Computed values

GaBP2 [P3m1], B(Ga)^{0}, 36-atom supercell by GGA-PBEsol → avg. 1NN radial relaxation around the defect (+ outward, − inward) -0.246 Å, maximum host-atom displacement 0.267 Å
Mg6ZnO7 [C2/m], neutral Zn-on-Mg antisite (site 2 of 3), 42-atom cell by GGA-PBEsol → avg. 1NN radial relaxation around the defect (+ outward, − inward) 0.027 Å, maximum host-atom displacement 0.029 Å
H2InCrO4 [Pm], Cr(In)^{0}, 32-atom supercell by GGA-PBE → avg. 1NN radial relaxation around the defect (+ outward, − inward) -0.125 Å, maximum host-atom displacement 0.157 Å
GeSi5 [Imm2], Va(Si)^{0} (next to 4 Si), 30-atom supercell by GGA-PBEsol → avg. 1NN radial relaxation around the defect (+ outward, − inward) -0.340 Å, maximum host-atom displacement 0.453 Å
ordered W0.25Mo0.75Te2 [Pmm2], Va(Mo)^{0} (site 1 of 3), 24-atom supercell by rVV10 → avg. 1NN radial relaxation around the defect (+ outward, − inward) -0.053 Å, maximum host-atom displacement 0.077 Å
ordered Cs2Hg0.5Cd0.5Te [R-3m], Cd(Hg)^{0}, biaxially strained by -2% in the (0001) plane ({111} in cubic notation), cell of 32 atoms by GGA-PBE → avg. 1NN radial relaxation around the defect (+ outward, − inward) 0.011 Å, maximum host-atom displacement 0.012 Å
ilmenite-type LiNbO3, Va(Nb)^{0}, 40-atom supercell by GGA-PBEsol → avg. 1NN radial relaxation around the defect (+ outward, − inward) 0.334 Å, maximum host-atom displacement 0.543 Å
Y2Sc3N5 [C2/m], Va(Sc)^{0} (site 2 of 2), 30-atom supercell by GGA-PBE → avg. 1NN radial relaxation around the defect (+ outward, − inward) 0.207 Å, maximum host-atom displacement 0.256 Å